DFT results

Formula, Case, Theory, Eckart transmission coefficient for the highest-energy transition state at 100 °C, Eckart transmission coefficient for the highest-energy transition state at 200 °C, Eckart transmission coefficient for the highest-energy transition state at 300 °C, Eckart transmission coefficient for the highest-energy transition state at 400 °C
gas-phase ligand exchange MoO2(acac)2 + BCl3 → MoO2(acac)Cl + BCl2OC(CH3)(CHC(CH3)(O)), acac: acetylacetonate, ωB97M-V//ωB97X-D3(BJ), 1, 1, 1, 1